DFT results

Carbon at the antimony position in aluminum antimonide (charge -1, defect conc. 1E20 cm-3, w/o free-carrier scattering) was studied in PBEsol (partly with r2SCAN force constants) + T-matrix and Boltzmann transport (remark: the same calculation in r2SCAN missed its lab check on dopants that give free carriers), where its κL (300 K, defect mass perturbation only) equals 26.4 W/(m K).

A random distribution of aluminum vacancies in Ni₂Al₃ [P-3m1] (3.0 defects per 100 lattice sites, i.e. 5% of the Al sublattice) was studied in DFT (PBEsol), where its typical Ni–Ni nearest-neighbor distance equals 2.67 angstrom, its typical nearest-neighbor distance from Ni to Al equals 2.40 angstrom and its typical Al–Al nearest-neighbor distance equals 2.71 angstrom.